Computed values

formula & system & functional & remark & charge state stable throughout the band gap of Si$_{0.25}$Ge$_{0.75}$ [e] \\
\hline
a regular Si-Si bond with added 2 F near the interface of SiO2 on relaxed Si0.25Ge0.75(001) & 0.7 Å into the Si0.25Ge0.75 from interface 2 & r²SCAN & one site in one model; shallow levels aren't counted & 0.00 \\